## interstitial H near the interface of SiO2 on Si0.5Ge0.5(001) strained to Si, 0.9 Å into the amorphous SiO2 from interface 2, bonded to 1 O at charge +1, bonded to 1 Si at charge -1
HSE results
remark: one site in one model; its rebonding leaves an atom further out short of a bond; this method missed its lab check
E_t − E_v (+1/0), Si0.5Ge0.5: 0.30 eV
distance below the Si0.5Ge0.5 CBM of the Fermi level at which charge states +1 and 0 have equal formation energy: 0.44 eV
ε(+1/0) − E_VBM, a-SiO2: 4.91 eV
depth of the (+1/0) defect level below the conduction band edge of amorphous SiO2: 2.56 eV
E_t − E_v (0/-1), Si0.5Ge0.5: 0.40 eV
distance below the Si0.5Ge0.5 CBM of the Fermi level at which charge states 0 and -1 have equal formation energy: 0.34 eV